RPBE predicts that C_i at the Σ3 (111)[1-10] STGB in CsCl-type NiAl (0.57 nm² per solute atom) (remark: not checked against measurements) has a segregation energy at the most stable site, relative to an interstitial site in bulk NiAl (negative = favourable) of -1.14 eV.